First-principles data

At the DFT-r2SCAN level, intergranular diffusion of P along the Σ9 (221)[11̄0] symmetric tilt boundary in fcc Rh (remark: this method missed its lab check) shows an energy change on segregation from the lowest-energy site in bulk Rh (negative if energetically favourable) of -1.75 eV. At the DFT-r2SCAN level, Hf diffusion along the coincidence interface of Rh(111) with Ti-terminated TiN(111) (matched at 16:13 surface cells, rotated by 13.9°, TiN strained by -0.4% and -0.4%) (remark: this method missed its lab check; an idealized interface; metastable, as the host can rebuild around the defect) shows an energy change on segregation from the lowest-energy site in bulk Rh (negative if energetically favourable) of 0.08 eV.